[r2SCAN meta-GGA] RuHoSi2 in P21/m: formation energy = -0.89 eV/atom
[r2SCAN meta-GGA] zinc-blende InSb in F-43m: formation energy = -0.25 eV/atom [measured: formation enthalpy = -30.5 kJ/mol (cubic, 298 K)]
[r2SCAN meta-GGA] CdIrSc2 in P4/mmm: formation energy = -0.74 eV/atom
[r2SCAN meta-GGA] In8AuCa2 in P4/mmm: formation energy = -0.37 eV/atom
[r²SCAN+U] ZnTiV(PO4)3 in R3c: formation energy = -2.59 eV/atom
[r2SCAN meta-GGA] Ta2Zr2C3 in C2/m: formation energy = -0.87 eV/atom
[r²SCAN+rVV10] Ca3ZnO in R-3c: formation energy = -1.36 eV/atom
[r2SCAN meta-GGA] CrNiTe4 in C2/m: formation energy = -0.27 eV/atom